First-principles data

bare rutile SnO2(110), ordered monolayer of the thiol C12H23F3S (R-SH → RS* + H*, R = 12,12,12-trifluorododecyl, H* on a surface anion), 2.33 molecules per nm², 1 per cell by rev-vdW-DF2 (remark: not checked against measurements; sensitive to the slab's thickness) → grafting energy per molecule from the vapour onto the ungrafted surface (favourable when negative) -2.91 eV, reaction energy per unit area relative to the uncoated surface and gas-phase molecules (negative = favorable) -6.8 eV/nm²
water-mediated, AcOH-assisted scission of the Si–N bond in Si(NHSiH3)2(OH)–NHSiH3 (silicon nitride cluster model) in aqueous solution, 3 further explicit waters, etchant at 1 mol/L, associative path by r2SCAN-D4/SMD//B3LYP-D4 (remark: this method missed its lab check; ωB97M-V's Si-N barriers are far below those from measured etch rates) → ΔG‡(25 °C, largest rise from reactants or any earlier minimum) 56.2 kJ mol⁻¹, log10 of the Eyring rate constant per bond (s⁻¹) at 25 °C and 1 M etchant 3.0
solid Re(C5H4NO)(CO)4 (C5H4NO has SMILES [O-]C=C1C=CC=N1), molecular crystal, space group P21/c, 4 formula units per primitive cell by rev-vdW-DF2 (remark: this method missed its lab check on differences between like compounds; a free molecule wasn't fully relaxed; this functional's sublimation energies depend on the pseudopotentials) → electronic energy change on sublimation (no vibrational terms) 89.6 kJ mol⁻¹, latent heat of sublimation at 298 K 84.6 kJ mol⁻¹, intermolecular cohesive energy (molecules fixed in their crystal conformation) 91.6 kJ mol⁻¹, single-molecule energy change on optimisation in vacuo from the solid-state geometry -2.0 kJ mol⁻¹
m-ZrO2, defect pair of a vacancy on the O sublattice and an Al substitutional on Zr, charge +2, spin 1/2, on the O site with 3 Zr at a mean 2.09 Å, about C1 symmetry, nucleus: O with 1 Al at 1.85 Å and 2 Zr at 2.09 to 2.20 Å, 2.38 Å from the atom with the most spin by PBEsol on HSE06 geometries → isotropic part of the ¹⁷O hyperfine tensor -27.3 MHz, ¹⁷O anisotropic hfi parameter (A∥ − a)/2 -26.8 MHz, ¹⁷O NQCC -3.14 MHz, Voronoi atomic spin population ρ 0.173 electrons
NH-decorated O vacancy near the interface of orthorhombic Hf0.5Zr0.5O2(100) on an amorphous SiO2 layer, 0.3 Å into the orthorhombic Hf0.5Zr0.5O2 from interface 1 by HSE (remark: one site in one model; not checked against measurements) → binding energy (positive if bound) relative to a free NH radical, charge +1 before and after 4.28 eV, binding energy (positive if bound) relative to a free NH radical, charge 0 before and after 6.24 eV, binding energy (positive if bound) relative to a free NH radical, charge -1 before and after 5.85 eV, binding energy (positive if bound) relative to a free NH radical (Fermi level at mid-gap of orthorhombic Hf0.5Zr0.5O2) 4.09 eV, binding energy (positive if bound) relative to a free NH radical (Fermi level at the CBM of orthorhombic Hf0.5Zr0.5O2) 5.33 eV
amorphous InGaZnO4 (cooled at 3 K/ps), Zn atom (bonded to 5 O; 3.18 Å from the defect) at an O vacancy (charge +2; the missing O was bonded to 2 In and 1 Ga; nearest metals Ga at 2.3 Å, In at 2.5 Å, Zn at 2.6 Å, In at 2.9 Å and Zn at 3.2 Å) by LAK on r2SCAN geometries (remark: such values missed their lab check; a learned potential made the glass; includes a lasting rearrangement of the glass) → ⁶⁷Zn quadrupole coupling C_Q (eQV_zz/h) 21.4 MHz
bare tetragonal SrTiO3(001), TiO2-ended, ordered monolayer of the amine C6H7N (R-NH2 → RNH2*, R = phenyl), 4.95 molecules per nm², 3 per cell by rev-vdW-DF2 (remark: this kind of calculation missed its lab check; such changes were mostly too negative; not every molecule is bonded to the surface) → surface-dipole contribution to the work function change on coating (vacuum-level step, no band bending) -1.48 eV
cleavage of AlClI2* into AlClI* and I* on Al/Cu-terminated η2-CuAl(001) (setting with b shortest and a longest) by rev-vdW-DF2 (remark: this method missed its lab check) → reaction barrier measured from the adsorbed reactant 0.37 eV, transition-state energy referenced to the vapor-phase reactant -2.07 eV